Calculated properties

tetragonal La₆MgSn (space group P4/mmm, tetragonal) by DFT (r2SCAN) => volume 33.0 Å³/atom